According to r2SCAN+rVV10, Ta8CoTe (space group P4/nmm) has a net spin moment of 0.1 μ_B/atom.

At the r2SCAN+rVV10 level, PuSeI (space group Pmmn) (remark: the magnetic order is undecided) shows a net spin moment of 1.7 μ_B/atom.